First-principles data

AgLaCu (P4/nmm) by r²SCAN+SOC => formation energy from the elements -0.13 eV/atom
iron disilicide (Fmmm) by r²SCAN => formation energy from the elements -0.10 eV/atom [measured: FeSi2 (Cmce): formation enthalpy -81.17 kJ/mol]
ZnHg$_5$Te$_6$ (zinc mercury telluride) (I222) by r²SCAN => formation energy from the elements -0.17 eV/atom
NbIrZn (Cmcm) by MACE-MPA-0 (machine-learned potential) => formation energy from the elements -0.44 eV/atom
potassium nitrate (R3m) by PBEsol => formation energy from the elements -1.11 eV/atom [measured: KNO3 (Pnma): formation enthalpy -493 kJ/mol (298 K)]
ZrVN$_2$ (zirconium vanadium nitride) (Pmma) by HSE06 (remark: doubtful: it includes the strain energy of another functional's geometry) => formation energy from the elements -1.40 eV/atom
CsK$_2$InCl$_6$ (cesium potassium indium chloride) (R$\bar{3}$) by PBEsol => formation energy from the elements -1.69 eV/atom
HfTiB4 (Immm) by PBEsol => formation energy from the elements -1.08 eV/atom
HgCd3SSe3 (Cm) by r²SCAN => formation energy from the elements -0.64 eV/atom
Ta2MoCN2 (Ama2) by PBEsol => formation energy from the elements -0.78 eV/atom
ZnLi$_3$ intermetallic (I4/mmm) by PBEsol => formation energy from the elements -0.08 eV/atom
BaSrSi4 (Immm) by PBEsol => formation energy from the elements -0.40 eV/atom
SrNbNO$_2$ (P4mm) by r²SCAN => formation energy from the elements -2.58 eV/atom
Al$_2$Ga$_2$SnSb$_2$Te (C2) by PET-OMAD-S (machine-learned potential) => formation energy from the elements -0.11 eV/atom
MgZrCu intermetallic (P4/nmm) by r²SCAN => formation energy from the elements -0.11 eV/atom
LaPd$_2$Al$_3$ intermetallic (P6/mmm) by PBEsol => formation energy from the elements -0.84 eV/atom
Cd$_8$S$_2$Te$_3$Se$_3$ (P1) by PBEsol => formation energy from the elements -0.50 eV/atom
PbCdSTe (P3m1) by PET-OMAD-S (machine-learned potential) => formation energy from the elements -0.31 eV/atom
GdSiO (C2/m) by PBEsol => formation energy from the elements -2.22 eV/atom
VCu$_5$ intermetallic (Cmmm) by MACE-MPA-0 (machine-learned potential) (remark: not the ground state) => formation energy from the elements 0.13 eV/atom
Ba$_3$Hf$_3$Sb$_2$P$_4$ (P$\bar{1}$) by PET-MAD-S 1.6 (machine-learned potential) => formation energy from the elements -1.19 eV/atom
BiInSe$_2$ (bismuth indium selenide) (R3m) by SevenNet-l3i5 (machine-learned potential) => formation energy from the elements -0.35 eV/atom
lutetium sulfide (Pnma) by PET-OMat-S+D3(BJ) (machine-learned potential) => formation energy from the elements -2.22 eV/atom
Ta2NbRu (Fm-3m) by LDA => formation energy from the elements -0.25 eV/atom
Pt$_5$IrSi$_3$ (platinum iridium silicide) (Amm2) by LDA (remark: doubtful: it includes the strain energy of another functional's geometry) => formation energy from the elements -0.60 eV/atom
Sr2AgAuO4 (C2/m) by MACE-MPA-0 (machine-learned potential) => formation energy from the elements -1.66 eV/atom
AuNiSn intermetallic (P4/nmm) by PBEsol => formation energy from the elements -0.16 eV/atom
SrCa2Zn (P4mm) by HSE06 => formation energy from the elements -0.08 eV/atom
LaY$_2$ZrO (lanthanum yttrium zirconium oxide) (P4/mmm) by r²SCAN => formation energy from the elements -1.19 eV/atom
ZnCdAl$_2$Cl$_8$ (zinc cadmium aluminum chloride) (P1) by HSE06+D3(BJ) => formation energy from the elements -1.46 eV/atom
Zn$_2$TiSnO$_6$ (zinc titanium tin oxide) (R3) by RPA@r²SCAN => formation energy from the elements -2.20 eV/atom
Ag$_2$ZnSiSSe$_3$ (Cm) by HSE06 (remark: doubtful: it includes the strain energy of another functional's geometry) => formation energy from the elements -0.50 eV/atom